Calculations on one Ne atom in amorphous sp²-bonded BN (at one cell's bottleneck, in a ring of 7 B and 7 N atoms, centred 2.01 Å from the nearest atom of the undisturbed glass, closest contact Ne to N 2.27 Å) with r2SCAN+rVV10 (remark: the glass is a bond-switching model) yield a length of the hop over the barrier of 7.6 Å, a largest net move of an atom of the glass in the hop over the barrier of 0.2 Å, a barrier of that single hop from its shallower side (at coarser settings) of 0.95 eV and a barrier of that single hop from its deeper side (at coarser settings) of 2.12 eV. Calculations on a silicon vacancy in 4H-SiC (4H polytype, charge -2, spin 1, on the quasi-cubic site of Si, about Cs symmetry, nucleus: Si with 4 C at 1.83 to 1.90 Å, 1.83 Å from the atom with the most spin) with DD-PBE0 on HSE06 geometries (remark: not fully relaxed; the isotropic part lacks core polarization) yield an isotropic ²⁹Si hyperfine coupling a of 13.5 MHz and an axial ²⁹Si hyperfine coupling b (A∥ = a + 2b) of 0.28 MHz.